How well do first-principles methods describe HgS (P3121)?

Density: calculated: DFT (PBE) 8.718 g/cm³; r²SCAN+D3(BJ) 9.177 g/cm³; HSE06 hybrid DFT 7.08 g/cm³; DFT (PBEsol) 9.38 g/cm³ | measured: 8.1 g/cm³ (trigonal, red, 293 K); 8.2 g/cm³ (cinnabar, calculated from X-ray cell); 8.05 g/cm³ (cinnabar, single crystal)
Formation energy: calculated: rev-vdW-DF2 -0.111 eV/atom; DFT (PBEsol) -0.068 eV/atom; SevenNet-l3i5 (machine-learned potential) 0.029 eV/atom; PET-OMAD-S (machine-learned potential) -0.078 eV/atom; DFT (PBE) -0.422 eV/atom; HSE06 hybrid DFT -0.246 eV/atom; DFT-LDA -0.263 eV/atom | measured: -13.9 kcal/mol, or -0.3014 eV/atom (formation enthalpy, cinnabar (red))